DFT results

Nb2Mn3Co [R-3m] | WC (remark: doubtful: it includes the strain energy of another functional's geometry) | heat of formation -0.21 eV atom⁻¹
rhombohedral GeAs2Te4 [R-3m, rhombohedral], 20% unlike-species pairs, R-3m ordering | MACE-MPA-0 (machine-learned potential) (remark: doubtful: it includes the strain energy of another functional's geometry) | heat of formation -0.05 eV atom⁻¹
AlB2-type chromium diboride [P6/mmm, hexagonal] | DFT (PBEsol) | heat of formation -0.38 eV atom⁻¹ [expt.: formation enthalpy = -130 kJ/mol, or -0.449 eV/atom (298 K)]
orthorhombic Ga2Ba3Ge2 [Immm, orthorhombic] | DFT (PBEsol) | heat of formation -0.59 eV atom⁻¹
cubic BiSnCu [P-43m, cubic] | r2SCAN meta-GGA | heat of formation 0.17 eV atom⁻¹
monoclinic C8H7SbTe2 [P2_1, monoclinic] | r2SCAN+D3(BJ) | heat of formation 0.25 eV atom⁻¹
cubic RuAg [Pm-3m, cubic] | DFT-LDA (remark: doubtful: it includes the strain energy of another functional's geometry) | heat of formation 0.90 eV atom⁻¹
orthorhombic HfCa2S4 [Pbam, orthorhombic] | DFT-LDA (remark: doubtful: it includes the strain energy of another functional's geometry) | heat of formation -2.15 eV atom⁻¹
tetragonal ordered Ga0.25Sc0.25Al0.5N [I-4m2, tetragonal] | SCAN (remark: doubtful: it includes the strain energy of another functional's geometry) | heat of formation -1.22 eV atom⁻¹
Ag5Al4 [P63/mcm] | r2SCAN meta-GGA | heat of formation 0.05 eV atom⁻¹
orthorhombic SbGaO3 [Pnma, orthorhombic] | MS-PBEl (remark: doubtful: it includes the strain energy of another functional's geometry) | heat of formation -1.29 eV atom⁻¹
Cu2I4BrCl [Pm] | PBEsol+D3 | heat of formation -0.50 eV atom⁻¹
trigonal Al2YLaO6 [P-3m1, trigonal] | DFT (PBEsol) | heat of formation -3.25 eV atom⁻¹
tetragonal Ni2Pt2Co3Mn3 [P4mm, tetragonal] | r2SCAN meta-GGA (remark: doubtful: it includes the strain energy of another functional's geometry) | heat of formation -0.12 eV atom⁻¹
orthorhombic InMgBr3 [Pnma, orthorhombic] | DFT-LDA | heat of formation -1.44 eV atom⁻¹
rhombohedral Hg2Cd5Se2Te5 [R3m, rhombohedral] | SevenNet-l3i5+D3(BJ) (machine-learned potential) | heat of formation -0.32 eV atom⁻¹
orthorhombic Al2In2NP3 [Pmm2, orthorhombic] | PET-OMat-S (machine-learned potential) | heat of formation -0.40 eV atom⁻¹
tetragonal MoTa5Si4 [P4/m, tetragonal] | PET-OMat-S (machine-learned potential) | heat of formation -0.53 eV atom⁻¹
tetragonal Al3W [I4/mmm, tetragonal] | mBEEF | heat of formation -0.12 eV atom⁻¹
rhombohedral FeV3TiZr [R3m, rhombohedral] | r2SCAN meta-GGA | heat of formation -0.05 eV atom⁻¹
hexagonal Ga3Pd2U [P6/mmm, hexagonal] | HSE06 hybrid DFT (remark: not the ground state; doubtful: it includes the strain energy of another functional's geometry) | heat of formation -0.79 eV atom⁻¹
monoclinic ordered Sc0.75Al0.25N [P2_1/m, monoclinic] | DFT-LDA (remark: doubtful: it includes the strain energy of another functional's geometry) | heat of formation -2.07 eV atom⁻¹
tetragonal Bi4Sc5S [I4/mmm, tetragonal] | r2SCAN meta-GGA | heat of formation -1.04 eV atom⁻¹
cubic NiCo3Fe12 [Pm-3m, cubic] | DFT (PBEsol) | heat of formation 0.00 eV atom⁻¹
orthorhombic CoMn [Pnma, orthorhombic] | r2SCAN meta-GGA (remark: doubtful: a missing or small moment may come from starting with too little spin, or none) | heat of formation 0.35 eV atom⁻¹
orthorhombic ordered SrPdSi0.5Ge2.5 [Amm2, orthorhombic] | rMS-RPBEl (remark: doubtful: it includes the strain energy of another functional's geometry) | heat of formation -0.57 eV atom⁻¹
hexagonal zinc monoselenide | PET-MAD-S 1.6 (machine-learned potential) | heat of formation -0.87 eV atom⁻¹ [expt.: ZnSe (F-43m): formation enthalpy = -0.8447 eV/atom (298 K)]
RuPdAs [F-43m] | r2SCAN+rVV10 | heat of formation -0.23 eV atom⁻¹
Co6PtGe4 [P3m1] | r2SCAN meta-GGA (remark: doubtful) | heat of formation 0.00 eV atom⁻¹
Ag2MoO4 [Fd-3m] | DFT (PBEsol) | heat of formation -1.14 eV atom⁻¹ [expt.: formation enthalpy = -840.6 kJ/mol (298.15 K)]
WMoRu2 [P4/mmm] | RPA@r2SCAN | heat of formation 0.09 eV atom⁻¹
tetragonal Au4SrAs4 [I4/m, tetragonal] | r2SCAN+SOC (remark: doubtful: it includes the strain energy of another functional's geometry) | heat of formation -0.33 eV atom⁻¹